Simulation summary

Calculations on CHCHCH on Pt(111) with r2SCAN+rVV10//rev-vdW-DF2 (remark: the same calculation in rev-vdW-DF2 missed its lab check) yield a reaction energy of formation from gaseous CH4 and gaseous H2 of 2.91 eV.
With HISS, we obtain for O_i near the SiO2/Si0.5Ge0.5(001) interface, Si0.5Ge0.5 strained to Si (1.0 Å into the Si0.5Ge0.5 from interface 2, bonded to 2 Si at charge 0, Fermi level at the VBM of Si0.5Ge0.5, against O2 molecules) (remark: one site in one model; not converged with the cell's size; not checked against measurements) a defect formation energy in charge state 0 of -4.05 eV.
With HSE06, we obtain for H_i near a-Al2O3 on β-Ga2O3(-201) (0.2 Å into the β-Ga2O3 from interface 1, bonded to 1 O at charge +1, bonded to 3 Al at charge -1, Fermi level at the VBM of β-Ga2O3, against H2 molecules) (remark: one site in one model; not checked against measurements) a defect formation energy in charge state +1 of -3.18 eV, a defect formation energy in charge state 0 of 2.72 eV and a defect formation energy in charge state -1 of 5.49 eV.
With rev-vdW-DF2, we obtain for adsorbed AlI4 on θ-CuAl2(101) with mixed Al/Cu termination (remark: this method missed its lab check) a ΔEf (vs. Al(s), HI(g), H2(g)) of -5.49 eV.
With r2SCAN+rVV10//rev-vdW-DF2, we obtain for SiClN(C(CH3)(NCH(CH3)2))(CH(CH3)2) adsorbed on Ni/Si-terminated NiSi(010) (axes b < a < c) (remark: the same calculation in rev-vdW-DF2 missed its lab check) an E_form relative to CH4, NH3, SiH4, HCl and H2 gases of 3.91 eV.
With HISS, we obtain for H interstitial near the Si3N4–Si(111) interface (0.6 Å into the amorphous Si3N4 from interface 1, bonded to 1 N at charge +1, bonded to 1 Si at charge -1, Fermi level at the VBM of Si, against H2 molecules) (remark: one site in one model; not checked against measurements) a defect formation energy in charge state +1 of -0.62 eV and a defect formation energy in charge state -1 of 2.09 eV.
Calculations on amorphous gallium zinc oxide (5:1 Ga:Zn) with one O replaced by F (at an O site originally bonded to Ga at 1.84 Å, Ga at 1.86 Å, Zn at 2.03 Å, Fermi level at the conduction band minimum, against ½F2 and ½O2) with r2SCAN (remark: a learned potential made the glass; not checked against measurements; one site in one model; the ion has left its site, so it's more like an interstitial near a neutral vacancy) yield a formation energy in charge state -1 of 0.21 eV.
Calculations on interstitial O near the interface of orthorhombic Hf0.5Zr0.5O2(100) on amorphous SiO2 (1.2 Å into the amorphous SiO2 from interface 1, bonded to 1 O + 1 Si at charge +2, bonded to 1 Hf + 1 Si at charge -2, Fermi level at the VBM of orthorhombic Hf0.5Zr0.5O2, against O2 molecules) with HSE06 (remark: one site in one model; includes a wider rearrangement of the stack; the defect moves or rebonds away from this site; not checked against measurements) yield a defect formation energy in charge state +2 of -1.50 eV.
Calculations on SiF on the Si-terminated tetragonal WSi2(112) surface at an initial Cl coverage of 4.8 atoms/nm² (1.24 nm² cell) with r2SCAN+rVV10//rev-vdW-DF2 (remark: the same calculation in rev-vdW-DF2 missed its lab check on clean surfaces) yield an E_f [HF(g)/SiH4(g)/H2(g) reference] of -1.61 eV.
With HSE06, we obtain for interstitial F in amorphous Ga-Zn-O with an Ga/Zn atomic ratio of 1/1 (at a site where it rests at charge -1 as a fluoride ion, with F bonded to Ga at 1.85 Å, Zn at 2.06 Å, Fermi level at the conduction band minimum, against ½F2) (remark: a learned potential made the glass; not checked against measurements; one site in one model) a formation energy in charge state -1 of -3.52 eV.
Calculations on cyclo[CCH2CH2CHCHCH2CH2CH] adsorbed on Ir(111) precovered with 3.9 N per nm² (1.03 nm² cell) with rev-vdW-DF2 (remark: this method missed its lab check on clean surfaces; the layer rearranges into a higher form than its reference, and a lower one may exist) yield a reaction energy of formation from gaseous CH4 and gaseous H2 of 6.77 eV and a ΔΔE_ads vs. clean surface (positive = weaker binding) of 0.59 eV.
With HISS, we obtain for Ga-site Hf near the a-HfO2/a-InGaZnO4 interface (2.9 Å into the amorphous InGaZnO4 from interface 1, at a site bonded to 4 O, Fermi level at the VBM of amorphous InGaZnO4, against hcp Hf and α-Ga) (remark: one site in one model; a hybrid's energy for a metal is a doubtful reference; not checked against measurements) a defect formation energy in charge state +1 of -8.05 eV.
Calculations on CH3CH2O adsorbed on Ru(0001) precovered with 2.0 CH2CHCHCH2 per nm² (1.02 nm² cell) with RPBE//rev-vdW-DF2 (remark: the same calculation in rev-vdW-DF2 missed its lab check on clean surfaces) yield an E_f [CH4(g)/H2O(g)/H2(g) reference] of 2.09 eV and a ΔΔE_ads vs. clean surface (positive = weaker binding) of 0.26 eV.
With HISS, we obtain for interstitial H near the interface of Si2N2O on Si(001) (0.4 Å into the amorphous Si2N2O from interface 2, bonded to 1 N at charge +1, bonded to 1 N at charge -1, Fermi level at the VBM of Si, against H2 molecules) (remark: one site in one model; the H stays a proton, with its electrons on the stack's own atoms; not checked against measurements) a defect formation energy in charge state 0 of 0.62 eV and a defect formation energy in charge state -1 of 1.88 eV.
With r2SCAN, we obtain for interstitial O near the interface of HfO2/SiO2 on Si(110) (0.9 Å into the amorphous SiO2 from interface 3, the second interface of SiO2 with HfO2, bonded to 1 Hf + 1 O + 1 Si at charge 0, bonded to 1 Hf + 1 Si at charge -2, Fermi level at the VBM of Si, against O2 molecules) (remark: one site in one model; not checked against measurements) a defect formation energy in charge state 0 of 1.45 eV.
With r2SCAN, we obtain for near-interfacial In_i defect in an a-Al2O3/a-InGa3Zn2O8 stack (4.9 Å into the amorphous Al2O3 from interface 2, bonded to 5 O at charge +3, bonded to 2 O at charge +1, Fermi level at the VBM of amorphous InGa3Zn2O8, against tetragonal In) (remark: one site in one model; includes a wider rearrangement of the stack; the defect moves or rebonds away from this site; not checked against measurements) a defect formation energy in charge state +3 of -4.86 eV, a defect formation energy in charge state +2 of -2.58 eV and a defect formation energy in charge state +1 of -0.49 eV.